Formula	Theory	Theoretical band gap [eV]
tetragonal barium dioxide	PBE+D3	2.30